Task: estimate the the Boltzmann equation for a metal (on r2SCAN's electron-phonon coupling, with PBEsol's spin-orbit correction) result for Ga2CuTe4 [I-42m, tetragonal].
Answer: mean free path of electrons at 300 K in r2SCAN, with any correction for spin-orbit coupling 5.8 nm, phonon-limited resistivity at 300 K in r2SCAN, with any correction for spin-orbit coupling 53.13 μΩ cm, resistivity at 300 K of a square wire 8 nm wide in r2SCAN, with any correction for spin-orbit coupling 72.8 μΩ cm, Drude lifetime of the electrons at 300 K in r2SCAN, with any correction for spin-orbit coupling 13.1 fs, ratio of the highest to the lowest resistivity by direction 1.91 and phonon-limited resistivity at 300 K along the best direction 44.69 μΩ cm